Q: What does GGA-PBEsol give for the band of the skeletal bend at CH bonded to two C and Hf (mixed with the bend of CH bonded to two C and Hf; skeletal bend at Hf bonded to five C, N and two O; the higher in wavenumber of 2 such; 2 modes per cell) at the reacting site before the step O-Hf(C5H5)(NMe2)(OH)* + H2O → O-Hf(C5H5)(OH)2* + HNMe2 (earlier: HfCp(NMe2)3 binds at O-H and loses NMe2 as HNMe2, then H2O replaces the grafted group's NMe2 with OH, releasing HNMe2) on hydroxylated α-cristobalite SiO$_{2}$(101) (single silanols, 4.9 OH/nm²) (1.6 nm² supercell) (remark: such values missed their lab check in r2SCAN+rVV10)?
A: The harmonic wavenumber (intensity-weighted mean) is 830 cm-1.